r2SCAN run on LaIr5P2 [Immm, No. 71], Mössbauer signal from 193Ir nuclei finished: mean isomer shift against Ir metal = -0.42 mm/s
r2SCAN run on Ti4TaIr5 [P4/mmm], 193Ir Mössbauer spectrum finished: mean isomer shift against Ir metal = 1.23 mm/s